Calculated properties

When SnC (R3m) is calculated with GGA-PBEsol, the hole effective mass mh* harmonically averaged over directions is 0.208 m₀.